DFT results

Task: estimate the rVV10 result for MgO4Sn3 (Amm2) (remark: without LO-TO splitting).
Answer: top optical phonon 547 cm-1

Q: What does DFT-PBEsol give for Al3Ni2Ti (P4/mmm) (remark: without LO-TO splitting)?
A: The top optical phonon is 353 cm-1.

Task: estimate the r2SCAN+rVV10 result for CoI6Pb2 (C2/m) (remark: without LO-TO splitting).
Answer: top optical phonon 150 cm-1

Q: What does DFT-PBEsol give for TaCuPtPd (I-4m2) (remark: without LO-TO splitting)?
A: The top optical phonon is 200 cm-1.

Task: estimate the DFT-r2SCAN result for Ga5N3As2 (R3m) (remark: without LO-TO splitting).
Answer: top optical phonon 645 cm-1

Task: estimate the DFT (LDA) result for copper cyanide (CuCN) (R3m) (constrained to the AgCN lattice) (remark: doubtful: it relaxed to a cell whose proportions differ from the given one's by over 8%; without LO-TO splitting).
Answer: top optical phonon 1996 cm-1

Q: What does MACE-MPA-0 (machine-learned potential) give for AlGaO2S2Zn (C2) (ε_biax = -1% in the (001) plane) (remark: without LO-TO splitting)?
A: The top optical phonon is 684 cm-1.

Task: estimate the SevenNet-0 (machine-learned potential) result for Nb2In (I4/mmm) (remark: without LO-TO splitting).
Answer: top optical phonon 178 cm-1